Crystal	Space group	System	Functional	Ionisation energy [eV]
Tl₂RuCl₂Br₄(0 0 1) slab	C2/m	11.7 Å film	r2SCAN	5.91